Calculated properties

When GeSi5P4 (Imm2) is calculated with r2SCAN meta-GGA, the volume is 22.9 Å³/atom. We ran r2SCAN, for the best-conducting or the mean polarisation on NiLi2Ge3 (P63/mmc) (wavelength: 155, thickness: 10) (remark: above a zero of ε1 at 0.56 eV that is too damped to count) and found that its Epl of the lowest plasmon mode (best-conducting or average polarization) is 16.12 eV. We ran HSE06 hybrid DFT on Ba3BO3As (P63/mmc) and found that its calculated bandgap is 2.29 eV. When K2Ge2O3 (R-3m) is calculated with HSE06 hybrid DFT, the calculated bandgap is 2.03 eV. We ran r2SCAN+rVV10 on Rb2CuAlSb2 (Pmmn) and found that its formation enthalpy is -0.37 eV/atom. We ran r2SCAN meta-GGA on KNaB2O4 (R32) and found that its formation enthalpy is -2.42 eV/atom. We ran DFT (PBEsol) on MoSi2-type PdZr2 (I4/mmm) and found that its logarithmic average phonon frequency ω_log is 11.0 meV, its defect-free London length λL is 51 nm, its clean-limit coherence length is 1797 nm and its λ⟨ω²⟩ is 83 meV². When InLi2SbS4 (P2/c) is calculated with r2SCAN meta-GGA, the clamped-ion dielectric permittivity ε(∞) is 11.20, the minimum optical vibrational frequency is -30 cm^-1, the maximum zone-center phonon frequency with LO-TO splitting is 318 cm^-1, the maximum principal refractive index n_max is 3.55 and the mean Born dynamical charge on In is 5.28 e.